Relaxed structures from a DFT study of randomly placed interstitial N atoms in Nb (Im-3m); 6.0 per 100 lattice sites

They can include metastable forms, forms that only their symmetry keeps from distorting, and reference structures, such as a clean host or a free molecule. Many lattices were held, and may come from another functional. Learned potentials proposed many of the starting structures, and made any amorphous part.

A periodic cell (12 N and 200 Nb atoms), relaxed in PBEsol with the lattice free:
212
Lattice="-3.3213 -6.6057 -13.2932 3.3176 -13.205 6.6443 -14.9194 -1.6507 4.9779" pbc="T T T"
Nb -5.338 -8.218 -11.691
N -3.328 -8.243 -11.73
Nb -3.304 -9.821 -10.171
Nb -3.328 -6.654 -10.152
Nb -6.663 -9.843 -9.932
Nb -6.698 -6.566 -9.949
Nb -1.577 -11.473 -8.381
Nb -14.867 -8.193 -8.428
Nb -4.947 -8.232 -8.358
Nb -5.05 -5.047 -8.358
Nb -1.648 -14.761 -8.257
Nb -4.891 -11.466 -8.289
Nb -11.549 -8.219 -8.314
Nb -8.266 -8.225 -8.268
Nb -8.283 -11.482 -8.243
Nb -11.544 -11.53 -7.978
Nb -13.234 -13.278 -6.776
Nb -16.228 -9.831 -6.831
Nb -6.567 -9.88 -6.655
Nb -13.168 -9.775 -6.728
Nb -3.242 -9.83 -6.679
N -1.69 -8.233 -6.65
Nb -3.281 -6.698 -6.711
Nb -6.616 -6.631 -6.659
Nb -13.25 -6.546 -6.671
Nb -6.676 -16.505 -6.586
Nb -3.315 -16.46 -6.621
Nb -9.843 -13.168 -6.595
Nb -6.615 -13.179 -6.646
Nb -3.304 -13.148 -6.644
Nb -9.875 -9.833 -6.572
Nb -9.965 -6.581 -6.642
Nb -14.775 -11.601 -5.448
Nb -4.976 -11.559 -5.061
Nb -14.829 -8.152 -5.088
Nb -8.311 -18.171 -4.953
Nb -5.023 -18.113 -4.963
Nb -1.693 -18.129 -5.014
N -11.629 -16.506 -4.96
Nb -5.004 -14.851 -5.025
Nb -1.667 -14.856 -5.008
Nb -14.905 -14.835 -5.006
Nb -8.315 -14.848 -4.969
Nb -11.583 -14.489 -4.956
Nb -1.711 -11.577 -4.979
Nb -8.266 -11.545 -4.953
Nb -11.561 -8.217 -4.965
Nb -8.248 -8.249 -4.991
Nb -4.964 -8.25 -4.993
Nb -8.33 -4.967 -5.028
Nb -5.035 -5.001 -5.005
Nb -1.782 -4.986 -4.957
Nb -11.547 -11.461 -4.924
Nb -1.72 -8.163 -4.607
Nb -16.448 -9.994 -3.701
Nb -9.925 -19.967 -3.396
Nb -3.412 -16.555 -3.384
Nb -0.018 -16.585 -3.385
Nb -13.208 -16.463 -3.38
Nb -10.051 -16.527 -3.362
Nb -6.661 -13.255 -3.389
N -14.879 -11.52 -3.433
Nb -13.302 -9.893 -3.368
Nb -6.632 -9.901 -3.375
Nb -16.665 -6.676 -3.438
Nb -9.887 -6.656 -3.385
Nb -6.585 -6.643 -3.363
Nb -6.661 -3.325 -3.392
Nb -3.376 -3.331 -3.358
Nb -6.618 -19.76 -3.269
Nb -6.727 -16.494 -3.309
Nb -3.239 -13.245 -3.305
Nb -0.1 -13.198 -3.25
Nb -13.334 -13.073 -3.287
Nb -9.924 -9.903 -3.282
Nb -3.343 -9.868 -3.328
Nb -13.288 -6.55 -3.301
Nb -9.937 -13.143 -3.23
Nb -3.35 -6.563 -3.21
Nb -4.973 -11.572 -2.007
Nb -15.4 -4.955 -1.76
Nb -8.174 -4.967 -1.805
Nb -5.037 -18.161 -1.66
Nb -14.936 -18.127 -1.671
Nb -11.632 -18.141 -1.674
Nb -1.739 -15.232 -1.694
Nb -5.042 -14.891 -1.701
N -1.738 -13.202 -1.655
Nb -8.185 -8.358 -1.731
Nb -15.032 -8.315 -1.717
N -13.361 -4.963 -1.73
Nb -4.932 -4.98 -1.68
Nb -1.711 -1.653 -1.718
Nb -8.331 -18.14 -1.643
Nb -8.338 -14.851 -1.635
Nb -14.919 -14.798 -1.645
Nb -11.617 -14.825 -1.634
Nb -8.274 -11.584 -1.639
Nb -11.606 -11.495 -1.621
Nb -1.594 -11.191 -1.602
Nb -4.899 -8.287 -1.609
Nb -11.57 -8.205 -1.619
Nb -11.33 -5.078 -1.614
Nb -1.644 -4.962 -1.647
N 0.063 -9.793 -1.533
Nb -1.541 -8.22 -1.492
Nb -15.015 -11.413 -1.432
Nb -13.245 -19.762 -0.058
Nb -3.371 -13.17 -0.101
Nb -9.514 -6.73 -0.071
Nb -6.47 -6.721 -0.066
Nb -13.572 -6.504 -0.135
Nb -6.494 -3.307 -0.125
Nb -3.31 -3.317 -0.072
Nb -3.431 -16.574 -0.004
Nb -0.138 -16.628 -0.009
Nb -13.295 -16.485 -0.038
Nb -9.989 -16.476 0.005
Nb -6.703 -16.481 -0.006
Nb -13.215 -13.222 -0.003
Nb -9.952 -13.204 0.04
Nb -6.571 -13.176 0.017
Nb -0.178 -13.238 -0.042
N -4.956 -11.6 0.017
Nb -6.535 -10.026 0.028
Nb -9.881 -9.934 0.027
Nb -13.203 -9.797 0.025
N -11.547 -6.638 -0.022
Nb -9.902 -3.238 0.006
Nb 0.022 -3.215 -0.029
Nb -0.026 -0.032 -0.006
Nb -3.407 -9.996 0.133
Nb -3.271 -6.598 0.071
Nb 0.064 -6.535 0.059
Nb 0.019 -9.871 0.487
Nb -8.117 -4.939 1.282
Nb -14.849 -11.526 1.421
Nb -11.557 -5.045 1.508
Nb -11.659 -18.117 1.626
Nb -1.752 -14.934 1.629
Nb -11.673 -14.845 1.65
Nb -11.551 -8.193 1.573
Nb -4.922 -4.923 1.614
Nb -1.605 -4.874 1.632
Nb -7.892 -1.674 1.643
Nb -4.956 -1.605 1.639
Nb -8.31 -18.139 1.656
Nb -8.338 -14.867 1.674
Nb -5.058 -14.899 1.658
Nb 1.519 -14.858 1.664
Nb -1.682 -11.668 1.73
Nb -8.316 -11.579 1.738
Nb -11.578 -11.527 1.68
Nb -8.156 -8.33 1.701
Nb -14.888 -8.201 1.746
Nb -15.027 -4.945 1.665
Nb 1.64 -11.594 1.752
Nb -4.865 -8.306 1.812
Nb -1.729 -8.186 1.86
Nb -5.053 -11.668 2.038
Nb -13.21 -6.631 3.243
Nb -9.779 -6.535 3.24
Nb -9.777 -3.345 3.176
Nb -13.401 -16.469 3.254
Nb -6.646 -16.517 3.282
Nb -10.018 -13.253 3.325
Nb -0.026 -13.246 3.303
Nb -6.627 -6.54 3.34
Nb 0.033 -6.519 3.341
N -8.214 -4.951 3.301
Nb -13.302 -3.356 3.258
Nb -10.015 -16.58 3.359
Nb -6.73 -13.28 3.434
Nb -3.326 -13.336 3.369
Nb -13.343 -13.118 3.384
Nb -13.277 -9.94 3.395
Nb -9.945 -9.902 3.366
N -3.321 -8.235 3.409
Nb -3.283 -6.219 3.368
Nb -6.604 -3.392 3.357
Nb -3.283 -10.257 3.464
Nb -6.647 -9.907 3.47
Nb 0.006 -9.894 3.47
Nb -11.518 -4.991 4.779
Nb -1.644 -14.881 4.939
Nb -11.564 -8.283 4.921
Nb -11.717 -14.873 4.967
Nb -8.343 -14.918 4.958
Nb -4.981 -14.896 4.969
Nb -11.606 -11.571 5.038
Nb -8.348 -11.586 5.02
Nb 1.641 -11.515 5.008
Nb -8.219 -8.261 5.012
Nb -4.881 -8.252 4.984
Nb -1.715 -8.211 4.983
Nb -5.02 -11.636 5.119
Nb -1.627 -11.611 5.079
Nb -10.087 -16.621 6.504
Nb -13.22 -6.626 6.51
Nb -10.071 -13.277 6.584
Nb -3.275 -13.168 6.636
Nb -0.034 -13.137 6.597
Nb -6.64 -13.353 6.707
Nb -9.875 -9.912 6.728
Nb -13.2 -9.849 6.747
Nb -6.718 -9.941 6.776
Nb -8.635 -14.963 8.263
Nb -11.696 -14.871 8.316
N -6.602 -14.938 8.295
Nb -8.346 -11.921 8.321
Nb -11.627 -11.54 8.347
Nb -10.04 -13.212 9.997

A periodic cell (12 N and 200 Nb atoms), relaxed in PBEsol with the lattice free:
212
Lattice="-0.0187 -6.5802 -13.1489 -13.3561 -6.6323 3.295 -6.68 13.2493 -6.6282" pbc="T T T"
Nb -8.364 5.037 -18.084
Nb -13.407 0.045 -16.471
Nb -10.141 0.129 -16.458
Nb -6.797 0.177 -16.506
Nb -6.698 3.309 -16.499
Nb -13.349 3.39 -16.454
Nb -6.696 6.592 -16.475
Nb -16.646 -0.041 -16.408
Nb -10.082 3.437 -16.415
Nb -18.351 -1.647 -14.766
Nb -15.034 -1.636 -14.754
Nb -5.093 -1.628 -14.826
Nb -11.775 -1.53 -14.775
Nb -8.41 -1.546 -14.82
Nb -18.363 1.624 -14.818
Nb -15.023 1.647 -14.822
Nb -11.718 1.721 -14.828
Nb -8.393 1.721 -14.805
Nb -5.025 1.683 -14.781
Nb -11.687 5.031 -14.803
Nb -8.351 5.007 -14.798
Nb -5.027 4.967 -14.754
N -8.376 -4.927 -13.16
Nb -6.824 -3.303 -13.167
Nb -16.726 -0.017 -13.161
Nb -13.374 0.023 -13.171
Nb -10.044 0.03 -13.183
Nb -6.716 -0.006 -13.211
Nb -3.379 -0.028 -13.17
Nb -16.714 3.258 -13.199
Nb -13.34 3.309 -13.212
Nb -6.693 3.32 -13.175
Nb -10.005 3.357 -13.173
Nb -6.714 6.622 -13.179
Nb -10.001 6.656 -13.164
Nb -6.689 9.916 -13.212
Nb -3.39 -6.557 -13.108
Nb -6.739 -6.417 -13.124
Nb -9.981 -3.343 -13.131
Nb -3.488 -3.251 -13.15
Nb -13.249 -6.598 -13.012
Nb -16.691 -3.248 -13.024
Nb -13.287 -3.243 -13.029
Nb -18.412 1.616 -11.561
Nb -5.053 1.589 -11.561
Nb -15.072 1.657 -11.571
Nb -11.689 1.666 -11.584
Nb -15.042 4.964 -11.585
Nb -11.681 4.996 -11.581
Nb -15.053 -8.283 -11.474
Nb -11.658 -8.3 -11.48
Nb -8.29 -8.225 -11.478
Nb -4.988 -8.161 -11.489
Nb -11.671 -4.99 -11.466
Nb -1.722 -4.968 -11.514
Nb -5.054 -4.894 -11.499
Nb -15.035 -1.666 -11.462
Nb -5.062 -1.658 -11.547
Nb -1.723 -1.727 -11.501
Nb -11.709 -1.642 -11.509
Nb -8.387 -1.622 -11.503
Nb -8.351 1.672 -11.532
Nb -4.959 4.949 -11.477
Nb -8.316 4.989 -11.519
Nb -8.341 8.295 -11.546
Nb -15.015 -4.986 -11.405
Nb -8.378 -4.933 -11.133
Nb -13.433 0.042 -9.96
Nb -16.755 3.34 -9.953
Nb -13.45 3.298 -10.026
Nb -10.008 3.3 -9.971
Nb -13.358 -10.025 -9.881
Nb -3.38 -3.31 -9.874
Nb -3.353 -0.092 -9.866
Nb -16.745 -0.007 -9.907
Nb -10.018 0.045 -9.947
Nb -6.704 0.003 -9.905
Nb -3.326 2.929 -9.86
Nb -6.668 3.302 -9.893
Nb -13.287 6.696 -9.896
Nb -10.09 6.672 -9.87
Nb -6.715 6.654 -9.878
Nb -6.655 9.992 -9.872
Nb -9.934 -9.923 -9.824
Nb -13.398 -6.755 -9.835
Nb -10.007 -6.722 -9.848
Nb -6.637 -6.6 -9.796
Nb -3.355 -6.575 -9.847
Nb -16.682 -3.362 -9.832
Nb -13.299 -3.358 -9.768
Nb -6.702 -3.251 -9.815
Nb -10.149 -3.282 -9.744
Nb -15.092 1.73 -8.385
Nb -11.798 4.692 -8.386
Nb -4.941 5.035 -8.368
Nb -8.378 -1.594 -8.258
Nb -11.795 1.636 -8.323
Nb -18.461 1.721 -8.307
Nb -18.336 5.005 -8.272
Nb -15.069 5.036 -8.326
N -11.719 6.718 -8.331
Nb -8.36 8.316 -8.266
Nb -11.655 8.74 -8.316
Nb -11.685 -8.398 -8.177
Nb -8.319 -8.311 -8.196
Nb -11.691 -5.386 -8.175
Nb -15.001 -5.094 -8.224
Nb -1.693 -4.981 -8.229
Nb -5.02 -4.932 -8.204
N -11.724 -3.358 -8.185
Nb -15.135 -1.675 -8.183
Nb -5.036 -1.665 -8.235
Nb -1.672 -1.705 -8.213
Nb -11.745 -1.328 -8.243
Nb -5.004 1.565 -8.239
Nb -8.377 1.743 -8.203
Nb -8.375 4.927 -8.242
Nb -5.055 8.372 -8.236
Nb -8.371 -4.989 -8.139
Nb -10.188 6.656 -6.755
Nb -6.688 0.025 -6.652
Nb -16.792 0.343 -6.675
Nb -6.381 3.322 -6.67
Nb -16.756 3.428 -6.687
Nb -13.474 3.378 -6.69
N -8.391 3.371 -6.662
Nb -13.311 6.694 -6.749
Nb -13.396 -10.007 -6.589
Nb -13.307 -3.381 -6.639
Nb -10.122 -3.337 -6.61
Nb -6.696 -3.287 -6.616
Nb -3.329 -3.308 -6.601
N -16.695 -1.682 -6.607
Nb -13.441 0.009 -6.65
Nb -10.055 0.012 -6.597
Nb -3.293 0.02 -6.599
Nb -10.415 3.313 -6.621
Nb -16.576 6.633 -6.637
Nb -6.761 6.776 -6.578
Nb -9.993 10.093 -6.626
Nb -13.392 -6.753 -6.51
Nb -9.98 -6.734 -6.512
Nb -6.669 -6.603 -6.54
Nb -3.314 3.43 -6.549
Nb -6.644 9.923 -6.518
Nb -15.019 1.741 -5.282
Nb -8.371 -1.697 -5.057
Nb -15.105 -1.634 -5.051
Nb -8.553 1.806 -5.073
Nb -8.442 4.988 -5.118
Nb -8.337 -4.983 -4.969
Nb -4.967 -4.888 -4.971
Nb -11.777 -1.708 -4.987
Nb -1.562 -1.682 -4.971
Nb -4.966 -1.539 -4.951
Nb -18.31 4.988 -4.951
Nb -15.045 4.994 -4.965
N -3.332 5.022 -4.984
Nb -11.842 5.088 -5.005
Nb -5.346 5.068 -4.972
Nb -8.742 8.34 -4.979
N -6.724 8.325 -4.956
Nb -11.757 8.38 -4.978
Nb -11.693 -8.328 -4.915
Nb -14.981 -5.054 -4.879
Nb -11.676 -5.04 -4.896
Nb -11.737 1.64 -4.914
Nb -4.978 1.624 -4.919
Nb -14.933 8.289 -4.949
Nb -4.702 8.307 -4.91
Nb -6.981 0.045 -3.473
Nb -13.342 -3.372 -3.353
Nb -6.633 -3.266 -3.439
Nb -3.234 -3.224 -3.354
Nb -2.951 0.04 -3.375
Nb -13.418 0.116 -3.35
N -4.972 0.056 -3.361
N -10.147 1.678 -3.449
Nb -3.393 3.426 -3.406
Nb -10.157 3.72 -3.367
Nb -9.971 -6.587 -3.294
Nb -9.977 -3.34 -3.257
Nb -10.07 -0.345 -3.282
N -15.019 1.666 -3.256
Nb -16.586 3.261 -3.305
Nb -13.452 3.298 -3.296
Nb -6.767 3.398 -3.345
Nb -3.322 6.522 -3.29
Nb -13.31 -6.657 -3.25
Nb -16.559 0.035 -3.247
Nb -8.514 1.75 -2.026
Nb -4.911 -1.46 -1.762
Nb -5.087 1.629 -1.785
Nb -14.93 -4.905 -1.686
Nb -8.273 -4.915 -1.658
Nb -7.928 -1.672 -1.651
Nb -11.638 1.68 -1.705
Nb -11.605 -4.979 -1.626
Nb -11.942 -1.717 -1.617
N -9.942 -1.711 -1.614
Nb -14.7 -1.634 -1.628
Nb -1.588 -1.64 -1.605
Nb -1.971 1.715 -1.598
Nb -14.929 1.665 -1.241
Nb -9.899 -3.225 -0.064
Nb -9.886 -0.003 -0.084
Nb -13.257 -6.543 0.111
Nb -13.297 -3.434 0.142
Nb -6.598 -3.221 0.073
N -13.298 -5.016 1.705
Nb -11.267 -4.992 1.687
Nb -13.311 -6.607 3.258

A periodic cell (12 N and 200 Nb atoms), relaxed in PBEsol with the lattice free:
212
Lattice="0.0063 13.1853 6.637 0.0065 6.5964 -13.281 -16.6046 -0.0095 0.0034" pbc="T T T"
Nb -9.973 6.632 -13.228
Nb -0.089 6.599 -13.227
Nb -4.934 8.258 -11.718
Nb -8.302 8.239 -11.636
Nb -1.653 8.235 -11.605
Nb -11.626 8.278 -11.596
Nb -14.989 8.351 -11.574
Nb -6.668 6.525 -10.114
Nb -3.294 6.512 -10.039
Nb -9.958 6.553 -10.002
Nb -6.613 9.828 -10.004
Nb -13.308 9.903 -9.973
Nb -3.249 9.884 -10.029
Nb 0 9.889 -9.953
Nb -13.245 6.648 -9.923
Nb -0.029 6.62 -9.879
Nb -10.02 9.8 -9.921
Nb -10.074 13.135 -9.909
Nb -6.571 13.095 -9.894
Nb -3.305 13.184 -9.949
Nb -4.939 8.178 -8.699
Nb -1.662 4.801 -8.394
Nb -8.311 4.891 -8.368
Nb -8.281 8.168 -8.407
Nb -14.882 11.45 -8.367
Nb -14.898 4.934 -8.272
Nb -11.595 4.899 -8.317
Nb -5.045 4.934 -8.338
Nb -14.963 8.199 -8.273
Nb -11.643 8.181 -8.299
Nb -1.652 8.208 -8.304
Nb -4.997 11.414 -8.35
Nb -11.637 11.455 -8.295
Nb -1.62 11.581 -8.267
Nb -11.607 14.808 -8.301
Nb -5.017 14.783 -8.292
Nb -14.842 14.853 -8.35
N -8.341 16.422 -8.266
Nb -8.336 11.375 -8.208
Nb -8.361 14.384 -8.226
Nb -1.649 14.758 -8.223
Nb -6.652 3.341 -6.669
Nb -3.311 3.342 -6.663
Nb -9.964 6.506 -6.738
Nb -6.519 6.612 -6.743
N -4.929 8.2 -6.67
Nb -10.002 9.833 -6.655
Nb -6.511 9.755 -6.668
Nb -3.368 9.789 -6.659
Nb -16.238 13.091 -6.724
Nb -13.162 13.069 -6.693
Nb -3.654 13.126 -6.686
N -1.643 13.178 -6.654
Nb -9.914 16.474 -6.71
Nb -6.745 16.468 -6.701
Nb -3.374 16.451 -6.651
Nb -13.285 6.52 -6.628
Nb -3.36 6.635 -6.647
Nb -0.021 6.554 -6.628
Nb -13.291 9.781 -6.649
Nb -0.008 9.835 -6.648
Nb -6.696 13.018 -6.555
Nb -16.459 16.446 -6.58
Nb -13.258 16.517 -6.582
Nb -3.26 19.743 -6.633
Nb -10.012 13.078 -6.544
Nb -8.289 8.207 -5.329
Nb -8.298 4.965 -5.099
Nb -1.616 11.565 -5.103
Nb -1.614 14.815 -5.058
N -14.799 16.49 -5.054
Nb -8.313 18.145 -5.054
Nb -5.024 18.146 -5.085
Nb -14.944 4.901 -5.01
Nb -11.65 4.899 -5.03
Nb -4.933 5.01 -5.013
Nb -1.625 4.969 -5.028
Nb -14.942 8.175 -4.968
Nb -11.613 8.179 -5.017
Nb -14.877 11.362 -4.978
Nb -11.604 11.446 -4.976
Nb -5.053 11.442 -4.95
Nb -14.785 14.455 -4.985
Nb -11.572 14.795 -4.992
Nb -5.151 14.806 -5.034
Nb -11.598 18.17 -4.977
Nb -14.896 18.509 -4.959
Nb -1.66 8.262 -4.94
Nb -8.317 11.476 -4.929
Nb -8.356 14.776 -4.95
Nb -1.67 18.026 -4.916
Nb -4.964 8.235 -4.635
Nb -3.358 13.177 -3.667
Nb -10.035 3.402 -3.467
Nb -3.221 3.435 -3.386
Nb -0.023 3.376 -3.398
Nb -9.927 6.704 -3.385
Nb -16.239 16.43 -3.439
Nb -3.682 16.436 -3.376
N -1.649 16.399 -3.351
Nb -13.229 16.456 -3.409
Nb -9.969 16.455 -3.364
Nb -6.733 16.456 -3.38
Nb -13.339 3.252 -3.252
Nb -6.553 3.411 -3.339
Nb -13.266 6.541 -3.335
Nb -16.589 6.613 -3.319
Nb -6.709 6.692 -3.314
N -8.312 8.262 -3.307
Nb -13.245 9.811 -3.313
Nb -9.897 9.816 -3.297
Nb 0.005 9.857 -3.314
Nb -16.592 13.089 -3.337
Nb -13.19 13.062 -3.346
Nb -9.933 13.121 -3.287
Nb -6.663 13.125 -3.278
Nb -3.276 6.639 -3.234
Nb -6.743 9.847 -3.217
Nb -3.304 9.949 -3.245
Nb -8.319 5.012 -1.993
Nb -1.757 14.806 -1.806
Nb -8.578 1.795 -1.699
Nb -14.958 4.999 -1.669
Nb -11.639 4.988 -1.688
Nb -1.656 5.043 -1.657
Nb -4.933 5.065 -1.653
Nb -14.996 11.453 -1.706
Nb -11.574 11.475 -1.692
Nb -1.724 11.638 -1.67
Nb -14.932 14.786 -1.716
Nb -11.546 14.818 -1.721
Nb -8.273 14.801 -1.669
Nb -15.375 1.703 -1.613
Nb -11.354 1.732 -1.64
Nb -1.644 1.703 -1.647
N -13.366 1.754 -1.567
Nb -4.547 1.786 -1.65
N -6.563 1.867 -1.631
Nb -14.922 8.229 -1.649
Nb -11.631 8.243 -1.63
Nb -1.649 8.33 -1.625
Nb -8.263 11.52 -1.55
Nb -4.895 11.615 -1.553
N -3.322 13.206 -1.643
Nb -4.967 14.738 -1.626
Nb -4.984 8.335 -1.539
Nb -8.311 8.272 -1.282
Nb -13.284 13.148 -0.362
Nb -6.591 0.195 -0.087
Nb -13.306 3.315 -0.053
Nb -6.707 3.394 -0.108
Nb -9.953 16.449 -0.059
Nb -16.567 16.453 -0.066
Nb -13.269 0.153 0.011
Nb -3.272 3.418 0.037
N -8.288 4.973 0.035
Nb -13.263 6.615 -0.004
Nb -16.597 6.655 -0.002
Nb -3.338 6.673 0.034
Nb -13.3 9.883 -0.001
Nb 0.005 9.9 0.029
Nb -16.589 13.174 -0.017
Nb -9.938 13.183 -0.034
Nb -13.271 16.442 -0.048
Nb -0.059 3.421 0.05
Nb -9.91 3.457 0.067
Nb -9.926 6.534 0.073
Nb -6.693 6.519 0.081
Nb -10.011 9.903 0.115
Nb -3.283 9.926 0.082
Nb -6.627 13.221 0.053
Nb -6.609 9.901 0.156
Nb -3.273 13.229 0.373
Nb -14.96 4.993 1.644
Nb -14.884 14.752 1.608
Nb -11.7 14.761 1.626
Nb -8.334 14.918 1.594
Nb -1.56 14.894 1.648
Nb -4.929 14.983 1.635
Nb -11.646 4.965 1.684
Nb -4.962 4.951 1.682
Nb -1.66 5.002 1.679
Nb -4.943 8.214 1.701
Nb -14.946 8.287 1.671
Nb -11.66 8.276 1.682
Nb -1.641 8.285 1.717
Nb -1.606 11.516 1.742
Nb -14.874 11.587 1.684
Nb -11.687 11.603 1.665
Nb -8.254 11.577 1.745
N -13.289 13.155 1.667
Nb -8.355 8.175 1.757
Nb -5.056 11.524 1.797
Nb -8.312 4.915 2.053
Nb -9.992 13.203 3.243
Nb -16.572 6.609 3.307
Nb -13.29 6.608 3.29
N -6.637 11.632 3.316
Nb -0.024 13.141 3.298
Nb -3.238 13.18 3.347
Nb -16.597 9.894 3.394
Nb -13.246 9.913 3.368
Nb -9.916 9.861 3.422
Nb -3.329 9.871 3.37
Nb -6.56 13.645 3.363
Nb -6.757 9.605 3.465
Nb -13.316 13.28 3.674
Nb -5.028 11.55 4.933
Nb -8.209 11.852 4.885
Nb -14.965 11.534 5.04
Nb -1.689 11.488 5.032
Nb -11.561 11.562 5.009
